Computed values

According to HSE06, N on O's site next to Y on Zr's site in ZrSiO4 (I41/amd) (remark: N_O–Y_Zr(+4) may not be converged; the host may rearrange around N_O–Y_Zr(+1); the host may rearrange around N_O–Y_Zr(+4)) has a transition level above valence band (+4/+1) of 1.37 eV and a transition level below conduction band (+4/+1) of 5.08 eV.
According to r²SCAN+rVV10 with HSE06 band edges, an Al(Si) center in Ag2CdSiTeSe3 (Cm) (growth conditions most conducive to defect formation) has a formation energy with Fermi level in mid gap of 0.18 eV.
At the r2SCAN level, the (10-1) surface of RbNaTiO3 (C2/c) (ending in O over RbNaTiO, from the bulk band edges) shows an electron affinity of 1.38 eV.
At the HSE06 level, the (100) surface of LaCuW2O8 (P-1) (ending in O over O and LaO, from the bulk band edges) shows an ionization potential of 5.58 eV.
According to r2SCAN, a (310) slab of K3O(NO2) (I4cm) (O termination above a half-occupied layer of N, O, K, K and K2O2, from the bulk band edges) has an ionization potential of 2.49 eV.
At the r²SCAN with HSE06 band edges level, an Al(Si) center in cubic perovskite SrSiO3 (growth conditions most conducive to defect formation) (remark: further charges may be stable) shows a formation energy with Fermi level in mid gap of -1.49 eV.
According to r2SCAN, the ordered Hf0.375Zr0.625N(0001) surface (R-3m) (a half-occupied layer of Zr termination above 4 N) has a work function of 3.86 eV.
According to HSE06, Ge migration by the interstitial mechanism in InGaZnO4 (P2/m) (ordered crystalline, charge +2) has a migration barrier (along [0 1 0]) of 1.63 eV.